DFT results

With r²SCAN, we obtain for the (112) facet of TiNiCu2 [I4/mmm] (no spin) a surface energy of 1.90 J/m2.